Simulation summary

Crystal, Symmetry, Case, Functional, Change in net magnetic moment per vacancy [Bohr magnetons]
Sc2SiSe, Cmcm, neutral Se vacancy, r²SCAN+rVV10, 0.00